| formula | symmetry | theory | result |
|---|---|---|---|
| Ti2PdBi | P-3m1 | r2SCAN+rVV10 | computed monolayer bandgap E_g 0.00 eV |
| BiGaO3 | R-3 | DFT-HSE06 | computed monolayer bandgap E_g 4.49 eV |
| uranyl hydroxide | Pbca | DFT-HSE06 | computed monolayer bandgap E_g 4.91 eV |
| TaTcS4 | Pm | r2SCAN+rVV10 | computed monolayer bandgap E_g 0.89 eV; computed minimum vertical band gap of the free-standing layer 1.46 eV; computed SOC-included band gap E_g of the monolayer 0.87 eV |
| NpHAt2 | R3m | DFT-HSE06 | computed monolayer bandgap E_g 2.85 eV |
| PdTeBr2 | P-1 | DFT-HSE06 | computed monolayer bandgap E_g 1.74 eV |
| zirconium diiodide | P21/m | DFT-HSE06 | computed monolayer bandgap E_g 0.85 eV |
| manganese(II) perrhenate | C2/m | DFT-HSE06 | computed monolayer bandgap E_g 3.86 eV |
| indium(III) selenide | P-3m1 | DFT-HSE06 | computed monolayer bandgap E_g 1.10 eV |
| Nb3Br8 | P-3m1 | DFT-HSE06 | computed monolayer bandgap E_g 1.20 eV |
| LiTl2CuSe2 | Ibam | DFT-HSE06 | computed monolayer bandgap E_g 1.56 eV |
| iron(III) bromide | R-3 | DFT-HSE06 | computed monolayer bandgap E_g 2.29 eV |
| C18H18Bi2Br6S4 | P-1 | DFT-HSE06 | computed monolayer bandgap E_g 2.98 eV |
| TaNS | R-3m | r2SCAN+rVV10 | computed monolayer bandgap E_g 1.06 eV; computed minimum vertical band gap of the free-standing layer 1.07 eV; computed SOC-included band gap E_g of the monolayer 0.99 eV |
| LaO(NO3) | Pcca | DFT-HSE06 | computed monolayer bandgap E_g 5.03 eV |
| LaCeO2I2 | P4mm | r2SCAN+rVV10 | computed monolayer bandgap E_g 0.75 eV; computed single-layer minimum direct E_g (same spin channel) 0.79 eV |